Computed values

According to r²SCAN on HSE06 geometries, F_i–H_i in α-quartz SiO2 [No. 154] (charge +1, spin 1/2, about C1 symmetry, nucleus: O with 2 Si at 1.62 Å, 2.86 Å from the atom with the most spin) (remark: HSE06, which gave the structure, may spread the hole too far) has a ¹⁷O quadrupole coupling constant of -5.11 MHz and a ∫(ρ↑ − ρ↓) dV over the atom's Voronoi cell of 0.019 electrons.

At the r²SCAN on HSE06 geometries level, C_Al–O_i in alpha-Al2O3 [No. 167] (charge +2, spin 1/2, about C1 symmetry, nucleus: O with 4 Al at 1.84 to 2.10 Å, 2.27 Å from the atom with the most spin) shows a ¹⁷O quadrupole coupling constant of 2.56 MHz and a ∫(ρ↑ − ρ↓) dV over the atom's Voronoi cell of 0.096 electrons.

According to HSE, the Mg_Hf defect in monoclinic HfO2 (charge -1, spin 1/2, about C1 symmetry, nucleus: O with 3 Hf at 2.04 to 2.18 Å, 2.71 Å from the atom with the most spin) (remark: this charge is never the stable one; the sign means little, as η is near 1) has a ¹⁷O quadrupole coupling constant of 1.33 MHz and a quadrupole asymmetry parameter of 0.90.

According to r²SCAN on HSE06 geometries, the Ti_Zr defect in monoclinic ZrO2 [No. 14] (charge +1, spin 1/2, about C1 symmetry, nucleus: O with 3 Zr at 2.16 to 2.24 Å and 1 Ti at 2.29 Å, 2.85 Å from the atom with the most spin) (remark: a lower, rearranged state exists) has a ¹⁷O quadrupole coupling constant of -1.61 MHz and a ∫(ρ↑ − ρ↓) dV over the atom's Voronoi cell of 0.020 electrons.

At the r²SCAN on HSE06 geometries level, Na on Ga's site in beta-Ga2O3 [C2/m] (charge -1, spin 1/2, on the Ga site with 6 O at a mean 2.00 Å, about C1 symmetry, nucleus: O with 3 Ga at 1.84 to 1.97 Å, 2.8 Å from the atom with the most spin) shows a ¹⁷O quadrupole coupling constant of 3.66 MHz and a ∫(ρ↑ − ρ↓) dV over the atom's Voronoi cell of 0.083 electrons.